interstitial H in amorphous In-Si-Zn oxide (In:Si:Zn = 3:1:2)
functional: hybrid DFT (HSE06)
remark: a learned potential made the glass; not checked against measurements; the RPA puts such levels lower in energy; some of its traps are shallow in r2SCAN, and may ionise in a larger cell
σ of ε(+1/-1) over sites: 0.26 eV
site-to-site variation (standard deviation) of the +1/-1 level, after any energetically favourable hop at each charge: 0.25 eV

N dopant at the O site of amorphous Ga-Zn-O with cation ratio Ga:Zn = 1:1
functional: hybrid DFT (HSE06)
remark: a learned potential made the glass; not checked against measurements, and a related check on crystals missed; a single hole may be bound too weakly
σ of ε(+1/0) over sites: 0.41 eV
σ of ε(0/-1) over sites: 0.28 eV
width (standard deviation) of the distribution over sites of VBM-referenced (+1/0) transition levels: 0.35 eV
width (standard deviation) of the distribution over sites of VBM-referenced (0/-1) transition levels: 0.30 eV

F on O's site in amorphous In-Zn oxide (In:Zn = 1:3)
functional: HISS
remark: a learned potential made the glass; not checked against measurements; some sites trap no further electrons; some of its traps are shallow in r2SCAN, and may ionise in a larger cell
σ of ε(+1/-1) over sites: 0.37 eV

Cl dopant at the O site of amorphous In-Ga-O with cation ratio In:Ga = 3:1
functional: DD-PBE0
remark: a learned potential made the glass; not checked against measurements; some sites trap no further electrons; some of its traps are shallow in r2SCAN, and may ionise in a larger cell
σ of ε(+1/-1) over sites: 0.47 eV

a-In-Mg-Zn-O (In:Mg:Zn = 3:1:2) containing an H_i defect
functional: DFT (r2SCAN)
remark: a learned potential made the glass; not checked against measurements; the RPA puts such levels lower in energy
standard deviation over sites of the (+1/-1) transition level (only hydride configurations counted for charge -1): 0.24 eV

interstitial O in amorphous In-Ga-Zn oxide (In:Ga:Zn = 3:2:1)
functional: HISS
remark: a learned potential made the glass; not checked against measurements, and a related check on crystals missed
σ of ε(0/-2) over sites: 0.21 eV
width (standard deviation) of the distribution over sites of VBM-referenced (0/-2) transition levels: 0.21 eV